Computed values

Task: estimate the r2SCAN result for Li substituting for Ti in tausonite (SrTiO3) (remark: this charge state isn't settled).
Answer: QTAIM charge of the Li atom with the defect in the +1 charge state 0.89 e, QTAIM charge of the Li atom with the defect in the 0 charge state 0.89 e and QTAIM charge of the Li atom with the defect in the -3 charge state 0.90 e

Task: estimate the r2SCAN result for Li substituting for Sc in ordered Sc0.125Al0.875N (space group Cm, No. 8) (chemically ordered alloy).
Answer: QTAIM charge of the Li atom with the defect in the +3 charge state 0.86 e, QTAIM charge of the Li atom with the defect in the 0 charge state 0.87 e and QTAIM charge of the Li atom with the defect in the -2 charge state 0.87 e